DFT results

We ran rev-vdW-DF2 on the band of the skeletal bend at CH bonded to two C and Mg (the lower in wavenumber of 2 such; 2 modes per cell) at the reacting site after the step O-SiMe3* + MgCp2 → O-Mg(C5H5)* + Si(C5H5)Me3 (earlier: SiMe3(NMe2) binds at O-H and loses NMe2 as HNMe2) on α-cristobalite SiO2(101) surface with 4.9 single silanol groups per nm² (A_cell = 1.6 nm²) (remark: not checked against measurements; the product may have lower forms) and found that its IR intensity per cell with the field normal to the surface is 0.3 km/mol.